According to r2SCAN meta-GGA, AlLaZn (C2/m) (lattice parameters set to LaNiAl values) has a nearest-neighbor distance averaged over all atoms of 2.684 Å and a Zn-site bond length averaged over the 7 nearest neighbours of 2.787 Å.
At the r2SCAN meta-GGA level, Pd₃Pt₄Si (I4/mmm) (+3.38% shear deformation between [110] and [001]) shows a nearest-neighbor distance averaged over all atoms of 2.653 Å, a shortest center-to-vertex distance in the Pt coordination polyhedron of 2.619 Å and a longest Pt bond length in the first coordination shell of 2.858 Å.